Computed values

An O atom (bonded to 1 In, 1 Ga and 2 Zn; 3.45 Å from the defect) at an O vacancy holding one H (charge -1; as H on metal; the missing O was bonded to 1 In, 1 Ga and 2 Zn; nearest metals Zn at 1.7 Å, Zn at 1.8 Å, Ga at 1.8 Å, In at 2.6 Å and Zn at 3.3 Å) in amorphous InGaZnO4 cooled from the melt at 270 K/ps was studied in r²SCAN (remark: such values missed their lab check; a learned potential made the glass; it may ionize in a larger cell; metals trap two of the electrons, and in HSE06 such forms are almost never as stable as charge +1; the sign means little, as η is near 1), where its oxygen-17 quadrupolar coupling C_Q equals -2.97 MHz and its asymmetry parameter η of the electric field gradient tensor equals 0.94. Within HSE06 on r2SCAN geometries, an O atom (bonded to 3 In; 2.87 Å from the defect) at interstitial H (charge -1; as H on metal; nearest metals In at 1.8 Å, In at 2.0 Å, In at 2.5 Å, In at 3.3 Å and In at 3.7 Å) in amorphous In2O3 (remark: such values missed their lab check; a learned potential made the glass; usually not the lowest form at this charge) is found to have an oxygen-17 quadrupolar coupling C_Q of 5.71 MHz. An O atom (neighbours In at 2.01 Å (which has 5 O), In at 2.08 Å (6 O), In at 2.16 Å (5 O); 2.69 Å from the defect) at an O vacancy (charge +2; the missing O was bonded to 2 In and 2 Zn; nearest metals Zn at 2.2 Å, In at 2.4 Å, In at 2.5 Å, Zn at 2.7 Å and Ga at 3.4 Å) in a-InGaZnO (In:Ga:Zn = 3:1:1) was studied in LAK on r2SCAN geometries (remark: such values missed their lab check; a learned potential made the glass), where its oxygen-17 quadrupolar coupling C_Q equals 4.42 MHz and its asymmetry parameter η of the electric field gradient tensor equals 0.53. Within r2SCAN with semicore states, an O atom (bonded to 2 In and 1 Ga at 1.78 to 2.30 Å) in a-InGaZnO (In:Ga:Zn = 3:2:1) (pristine structure from quench run 2) (remark: such values missed their lab check; a learned potential made the glass) is found to have an oxygen-17 quadrupolar coupling C_Q of 4.82 MHz.